{"formula": "fluorinated monoclinic HfO2(-111), with 18.3 F per nm²", "case": "N atom (bonded to 2 C and Si, and to Hf of the surface; one of 2 alike) of intact adsorbed SiMe2(NMe2)2, coverage 0.76 per nm²", "xc": "HSE06 ΔSCF on r2SCAN+rVV10 geometries", "remark": "not checked against measurements; the surface is metastable, as it has a lower form; a bond of the surface opens", "N 1s CLS (ref.: N bonded to 2 C and 1 Si in BDMADMS gas) [eV]": 3.05}
{"formula": "Ga2O3 in the amorphous phase", "case": "O atom (bonded to 3 Ga; 3.99 Å from the defect) at interstitial H (charge +1; as a hydroxyl; nearest metals Ga at 2.2 Å, Ga at 2.3 Å, Ga at 2.6 Å, Ga at 2.9 Å and Ga at 2.9 Å)", "xc": "LAK on r2SCAN geometries", "remark": "such values missed their lab check; a learned potential made the glass; includes a lasting rearrangement of the glass", "¹⁷O QCC (C_Q) [MHz]": 5.28}
{"formula": "a-InGaZnO4 at a low density of 5.53 g/cm³", "case": "O atom (bonded to 3 In; 3.34 Å from the defect) at interstitial H (charge -1; as a hydroxyl; nearest metals Ga at 2.3 Å, Zn at 2.6 Å, In at 2.8 Å, In at 2.8 Å and Zn at 2.9 Å)", "xc": "HSE06 on r2SCAN geometries", "remark": "such values missed their lab check; a learned potential made the glass; it may ionize in a larger cell; metals trap two of the electrons, and in HSE06 such forms are almost never as stable as charge +1; includes a lasting rearrangement of the glass", "¹⁷O QCC (C_Q) [MHz]": 4.15}
{"formula": "gaseous MoO2S", "case": "name: dioxosulfidomolybdenum", "xc": "ωB97X-D3(BJ)", "distance from the molybdenum centre to a ligand oxygen atom [Å]": 1.679, "Mo–S interatomic distance [Å]": 2.121, "O–Mo–O angle [deg]": 111, "smallest O–Mo–S bond angle [deg]": 111, "maximum O–Mo–S valence angle [deg]": 112}
{"formula": "gas-phase reaction Si(OCH3)3(CH2CH2CH3) + Si(OH)(NH2)3 → Si(NH2)3(OSi(OCH3)2(CH2CH2CH3)) + CH3OH", "case": "second reactant: a molecular model of a silanol on nitride; surface modeled: silicon nitride", "xc": "r2SCAN-D4//ωB97X-D3(BJ)", "remark": "not checked against measurements", "enthalpy of reaction at 298 K [kJ/mol]": -26.9}
{"formula": "bare Si(100), with buckled dimers (p(2×2))", "case": "Cl atom (in Cl2Zr; bonded to Zr; one of 2 alike) of reacted ZrCl4 (split into Cl2Zr (on Si) and 2 × Cl (on Si)), coverage 0.85 per nm²", "xc": "r2SCAN on r2SCAN+rVV10 geometries", "remark": "other products may be lower", "ground-state QTAIM charge of Cl [e]": -0.58, "Bader atomic charge q(Cl) in the core-hole final state, hole charge counted [e]": 0.09, "increase in the adsorbate's Bader electron population with the core hole (an overestimate of the charge transfer)": 0.45, "spread of the Cl 2p3/2 initial-state shifts across like atoms (highest minus lowest) [eV]": 0.28}
{"formula": "third saddle point along the reaction path for Si–O bond rupture by HF in water-solvated Si(OSiH3)F2-OSiH3 (cluster model for SiO2)", "case": "6 further explicit waters, etchant at 1 mol/L, associative path; at this point: H transfer", "xc": "B3LYP-D4/C-PCM", "Si–O distance to the leaving group [Å]": 1.810, "imaginary-mode frequency ν_i (magnitude) [cm⁻¹]": 309}
{"formula": "alpha-Al2O3", "sg": "R-3c", "case": "copper substitutional on aluminum, charge -1, spin 1/2, about C1 symmetry, nucleus: O with 3 Al at 1.80 to 1.92 Å and 1 Cu at 2.16 Å, 2.16 Å from the atom with the most spin", "xc": "r2SCAN on HSE06 geometries", "¹⁷O quadrupolar coupling constant C_Q [MHz]": 2.40, "net unpaired spin inside the atomic Voronoi polyhedron [electrons]": 0.020}
{"formula": "breakdown of CH3OH already adsorbed on Ni/Si-terminated NiSi(111) into CH3* and OH*", "xc": "harmonic transition-state theory on optB88-vdW//rev-vdW-DF2", "remark": "the same calculation in rev-vdW-DF2 missed its lab check on barriers", "base-10 logarithm of the forward reaction rate constant in s⁻¹ at 200 °C": 6.9, "base-10 logarithm of the forward reaction rate constant in s⁻¹ at 300 °C": 8.2, "base-10 logarithm of the forward reaction rate constant in s⁻¹ at 400 °C": 9.1, "log10 of the reverse rate coefficient in s⁻¹ per surface site at 300 °C, for unit coverages of the reacting species": -12.9, "log₁₀ of the surface reaction probability per collision from the gas phase at 300 °C": -1.4}
{"formula": "elementary step MoHBr3* + * → MoBr3* + H* on Mo(110)", "xc": "harmonic transition-state theory on r2SCAN+rVV10//rev-vdW-DF2", "remark": "the same calculation in rev-vdW-DF2 missed its lab check on barriers; the path may rise further; only an estimate, as no saddle converged; a reactant or product has no intact minimum; further bonds break past the saddle", "base-10 logarithm of the forward reaction rate constant in s⁻¹ at 200 °C": 9.4, "base-10 logarithm of the forward reaction rate constant in s⁻¹ at 300 °C": 9.9, "base-10 logarithm of the forward reaction rate constant in s⁻¹ at 400 °C": 10.2}
{"formula": "SrTiO3 glass", "case": "reaction Sr-O + H2O → Sr-OH + H-O of one molecule with one Sr-O bond, at one 2.63 Å bond picked for a low transition state, with the attacked Sr bonded to 7 O, and the leaving O to 1 Ti and 3 Sr at angles of 90°, 118° and 145° to the bond", "xc": "r2SCAN+rVV10", "remark": "this method missed its lab check on reaction energies; a learned potential made the glass; other bonds change too; the search is unsure in glasses with a metal; the attacked bond doesn't fully break", "ΔG_rxn (25 °C, each gas at 1 bar) [eV]": -0.64, "ΔG_rxn (400 °C, each gas at 1 bar) [eV]": -0.03, "ΔG_rxn (900 °C, each gas at 1 bar) [eV]": 0.74}
{"formula": "single Mo adatom on Pt-substituted Cu(111) (Pt in 1/4 of the top layer)", "xc": "transition-state theory on r2SCAN+rVV10", "remark": "not checked against measurements; the added element's arrangement is assumed", "jump rate per path along the easiest diffusion direction at 25 °C [s⁻¹]": 2e+09, "jump rate per path along the easiest diffusion direction at 100 °C [s⁻¹]": 7.8e+09, "jump rate per path along the easiest diffusion direction at 250 °C [s⁻¹]": 3.6e+10}
{"formula": "α-cristobalite SiO2(101) with 4.9 single silanols per nm², after replacing 1.2 OH per nm² by F", "case": "1.63 nm² cell", "xc": "r2SCAN+rVV10", "slab VBM vs. vacuum [eV]": -8.35, "E_CBM − E_vac of the slab [eV]": -1.64}
{"formula": "S on the W site at the coincidence interface between tetragonal WSi2(110) and Ti-terminated TiN(111)", "case": "one solute atom per 0.71 nm², matched at 4:9 surface cells, rotated by 0.2°, TiN strained by 1.2% and 0.4%", "xc": "RPBE", "remark": "not checked against measurements; an idealized interface, with no sites tried inside the TiN; the solute relaxes over 1 Å off that site", "impurity segregation energy at the most favourable site with respect to a substitutional lattice site in bulk WSi2 (negative = exothermic) [eV]": -3.04}
{"formula": "reactant complex of the gas-phase reaction Al(CH3CH(CH3)O)(CH3)2 + HOSiH2OSiH2OH → Al(OSiH2OSiH2OH)(CH3)2 + CH3CH(CH3)OH", "case": "singlet; second reactant: a molecular model of a pair of neighbouring silanols; surface modeled: silica", "xc": "ωB97X-D3(BJ)", "r(Al–O) of the scissile bond [Å]": 1.76, "Mayer bond order of the reaction's scissile Al–O bond": 0.86, "r(H–O) of the scissile bond [Å]": 0.99, "Mayer bond order of the reaction's scissile H–O bond": 0.85, "d(Al–O) for the bond formed by the reaction [Å]": 3.64, "aluminum-oxygen bond order from Mayer analysis for the bond that the reaction forms": 0.04}
{"formula": "gaseous Cr(PF3)⁺", "case": "sextet, cation of: (trifluorophosphine)chromium", "xc": "ωB97X-D3(BJ)", "E_ZPE [eV]": 0.280, "min. harmonic vib. freq. [cm⁻¹]": 117, "maximum harmonic vibrational wavenumber [cm⁻¹]": 985}